Computed values

LiSrAl2N3 in P63/mmc, (11-21) surface by DFT-r2SCAN (remark: may be polar) => surface energy 0.70 J m⁻²
Ba6SrCuSn8O24 in Pmm2 by r²SCANh => crystallographic density D$_{x}$ 6.90 g/cc, ΔE vs. competing phases 50 meV atom⁻¹